Calculated properties

Formula; Space group; System; Method; Result
TaNb10; C2/m; (001) biaxial strain, ε = +1.5%; r2SCAN; "density of states within about 0.4 eV of the Fermi energy 1.352 states/eV per atom; strain-induced change in total energy 3.069 meV per atom; mean in-plane stress (negative in compression) 2.040 GPa"
CaPdIn4; Cmcm; -; LDA; density of states within about 0.4 eV of the Fermi energy 0.380 states/eV per atom